Calculations on an O atom (bonded to 3 Ga; 3.35 Å from the defect) at interstitial H (charge +1; as a hydroxyl; nearest metals In at 2.5 Å, Ga at 2.5 Å, In at 2.6 Å, Ga at 3.0 Å and Ga at 3.0 Å) in amorphous In-Ga-Zn oxide (In:Ga:Zn = 1:2:1) with LAK on r2SCAN geometries (remark: such values missed their lab check; a learned potential made the glass; includes a lasting rearrangement of the glass) yield a ¹⁷O C_Q of 5.04 MHz.
With r2SCAN meta-GGA, we obtain for an O atom (bonded to 1 Ga and 3 Zn; 3.66 Å from the defect) at interstitial H (charge -1; as H on metal; nearest metals Zn at 1.6 Å, Zn at 1.7 Å, Ga at 3.0 Å, In at 3.1 Å and Zn at 3.1 Å) in a-InGaZnO₄ at a low density of 5.24 g/cm³ (remark: such values missed their lab check; a learned potential made the glass; usually not the lowest form at this charge; includes a lasting rearrangement of the glass) a ¹⁷O C_Q of -1.86 MHz and an electric field gradient asymmetry parameter of 0.27.
With HSE06 on r2SCAN geometries, we obtain for an O atom (bonded to 3 Ga; 3.11 Å from the defect) at interstitial H (charge -1; as a hydroxyl; nearest metals Ga at 2.4 Å, Ga at 2.6 Å, Ga at 2.6 Å, Ga at 2.8 Å and Zn at 2.8 Å) in a-Ga-Zn-O (cation ratio Ga:Zn = 5:1) (remark: such values missed their lab check; a learned potential made the glass; it may ionize in a larger cell; metals trap two of the electrons, and in HSE06 such forms are almost never as stable as charge +1; includes a lasting rearrangement of the glass) a ¹⁷O C_Q of 5.44 MHz.
With r2SCAN meta-GGA, we obtain for an O atom (bonded to 4 Zn; 2.13 Å from the defect) at an O vacancy (charge 0; the missing O was bonded to 1 In and 3 Zn; nearest metals Zn at 1.7 Å, In at 1.9 Å, Zn at 1.9 Å, Zn at 2.2 Å and Zn at 3.0 Å) in a-In-Zn-O (cation ratio In:Zn = 1:3) (remark: such values missed their lab check; a learned potential made the glass; it may ionize in a larger cell) a ¹⁷O C_Q of 3.06 MHz and an electric field gradient asymmetry parameter of 0.17.
Calculations on an O atom (bonded to 3 In and 1 Zn at 2.06 to 2.48 Å) in a-InGaZnO (In:Ga:Zn = 4:1:1) (defect-free, quenched sample 4) with HSE06 on r2SCAN geometries (remark: such values missed their lab check; a learned potential made the glass) yield a ¹⁷O C_Q of 4.33 MHz.
Calculations on an O atom (bonded to 1 Ga and 2 Zn; 3.39 Å from the defect) at an O vacancy holding one H (charge -1; as H on metal; the missing O was bonded to 4 Zn; nearest metals Zn at 1.4 Å, Zn at 1.6 Å, Zn at 1.8 Å, Zn at 2.2 Å and Zn at 3.6 Å) in a-Ga-Zn-O (cation ratio Ga:Zn = 1:5) with LAK on r2SCAN geometries (remark: such values missed their lab check; a learned potential made the glass; metals trap two of the electrons, and in HSE06 such forms are almost never as stable as charge +1) yield a ¹⁷O C_Q of 3.99 MHz.
With LAK on r2SCAN geometries, we obtain for an O atom (bonded to 2 In and 1 Ga; 3.18 Å from the defect) at interstitial H (charge +1; as a hydroxyl; nearest metals In at 2.7 Å, Ga at 2.7 Å, In at 2.8 Å, In at 2.8 Å and Ga at 3.2 Å) in amorphous In-Ga-Zn oxide (In:Ga:Zn = 4:2:3) (remark: such values missed their lab check; a learned potential made the glass; the sign means little, as η is near 1) a ¹⁷O C_Q of 2.93 MHz.
Calculations on an O atom (bonded to 2 Ga and 1 Zn; 3.54 Å from the defect) at an O vacancy holding one H (charge +1; as H on metal; the missing O was bonded to 3 Ga; nearest metals Ga at 1.7 Å, Ga at 2.0 Å, Ga at 2.2 Å, Ga at 3.5 Å and Ga at 3.5 Å) in a-InGaZnO (In:Ga:Zn = 1:3:2) with r2SCAN meta-GGA (remark: such values missed their lab check; a learned potential made the glass; the sign means little, as η is near 1) yield a ¹⁷O C_Q of -4.57 MHz and an electric field gradient asymmetry parameter of 0.94.
With HSE06 on r2SCAN geometries, we obtain for an O atom (bonded to 4 In; 3.09 Å from the defect) at an O vacancy holding one H (charge -1; as H on metal; the missing O was bonded to 3 In; nearest metals In at 1.8 Å, In at 1.9 Å, In at 2.2 Å, In at 3.5 Å and In at 3.5 Å) in In₂O₃ in the amorphous phase (remark: such values missed their lab check; a learned potential made the glass; it may ionize in a larger cell; metals trap two of the electrons, and in HSE06 such forms are almost never as stable as charge +1) a ¹⁷O C_Q of -2.17 MHz.
Calculations on an O atom (neighbours In at 2.00 Å (which has 4 O), In at 2.03 Å (5 O), In at 2.19 Å (5 O); 3.04 Å from the defect) at an O vacancy (charge +2; the missing O was bonded to 1 In and 2 Zn; nearest metals In at 2.4 Å, Zn at 2.4 Å, Zn at 2.7 Å, In at 3.6 Å and In at 3.7 Å) in a-In-Zn-O (cation ratio In:Zn = 5:1) with HSE06 on r2SCAN geometries (remark: such values missed their lab check; a learned potential made the glass) yield a ¹⁷O C_Q of 6.11 MHz and an electric field gradient asymmetry parameter of 0.54.
Calculations on an O atom (bonded to 3 Zn; 3.48 Å from the defect) at an O vacancy holding two H (charge 0; as two H on metals; the missing O was bonded to 2 In and 2 Zn; nearest metals In at 2.2 Å, In at 2.2 Å, Zn at 2.6 Å, Zn at 3.1 Å and In at 3.7 Å) in a-InGaZnO (In:Ga:Zn = 2:1:2) with HSE06 on r2SCAN geometries (remark: such values missed their lab check; a learned potential made the glass) yield a ¹⁷O C_Q of 4.76 MHz.
With LAK on r2SCAN geometries, we obtain for an O atom (bonded to 3 In and 1 Zn; 2.61 Å from the defect) at an O vacancy holding one H (charge +1; as H on metal; the missing O was bonded to 2 In and 2 Zn; nearest metals Zn at 2.0 Å, In at 2.3 Å, Zn at 2.4 Å, In at 2.5 Å and Zn at 2.9 Å) in amorphous In-Ga-Zn oxide (In:Ga:Zn = 5:1:6) (remark: such values missed their lab check; a learned potential made the glass; the sign means little, as η is near 1) a ¹⁷O C_Q of -1.37 MHz.
Calculations on an O atom (bonded to 2 Ga and 1 Zn; 2.78 Å from the defect) at an O vacancy (charge +2; the missing O was bonded to 3 Ga; nearest metals Ga at 2.0 Å, Ga at 2.2 Å, Ga at 2.4 Å, Zn at 3.1 Å and Ga at 3.1 Å) in amorphous Ga-Zn oxide (Ga:Zn = 2:1) with HSE06 on r2SCAN geometries (remark: such values missed their lab check; a learned potential made the glass) yield a ¹⁷O C_Q of 4.51 MHz.
With LAK on r2SCAN geometries, we obtain for an O atom (bonded to 1 In and 2 Ga; 3.14 Å from the defect) at an O vacancy (charge 0; the missing O was bonded to 2 In and 1 Ga; nearest metals In at 1.8 Å, In at 2.3 Å, Ga at 3.0 Å, Ga at 3.1 Å and Ga at 3.3 Å) in a-In-Ga-O (cation ratio In:Ga = 1:1) (remark: such values missed their lab check; a learned potential made the glass) a ¹⁷O C_Q of 5.09 MHz.
Calculations on an O atom (bonded to 2 In, 1 Ga and 1 Zn at 1.96 to 2.18 Å) in a-InGaZnO (In:Ga:Zn = 2:1:1) (defect-free, quenched sample 6) with LAK on r2SCAN geometries (remark: such values missed their lab check; a learned potential made the glass) yield a ¹⁷O C_Q of 1.55 MHz.
With r2SCAN with semicore states, we obtain for an O atom (bonded to 3 In and 1 Zn at 1.94 to 2.31 Å) in a-InGaZnO (In:Ga:Zn = 5:1:3) (defect-free, quenched sample 1) (remark: such values missed their lab check; a learned potential made the glass) a ¹⁷O C_Q of 2.88 MHz.